DFT results

clean amorphous InGaZnO4 surface, etch step PF3(g) → F (on 1 In and 1 Zn) + PF2 (on 1 O) (PF3 breaking its P-F bond), lateral cell size: 1.16 nm² | r2SCAN+rVV10 (remark: one patch of a glass that a learned potential made) | calculated thin-slab bandgap (before the etch step, surface states included): 1.92 eV | calculated band gap of the thin slab at the transition state, including surface states: 2.03 eV | calculated energy gap Eg of the thin slab with its surface states after reaction, before product desorption: 1.78 eV
amorphous SiO2 surface bearing 4.1 OH groups per nm², reaction O-H* + HfCl4 → O-HfCl3* + HCl at a full inhibitor layer of butyltrihydroxysilane (bound by Si(nBu)(OH)3 + H* → SiC4H11O2* + H2O; 2.8 per nm²), 1.45 nm² periodic slab, gas held at 10 Pa | transition-state theory on HSE06-D3(BJ)//r2SCAN+rVV10 (remark: not checked against measurements; one patch of a glass that a learned potential made; the slab has a lower form; with estimated vibrations) | common logarithm of the forward reaction rate coefficient (per second, from the adsorbed state) at 250 °C: 1.1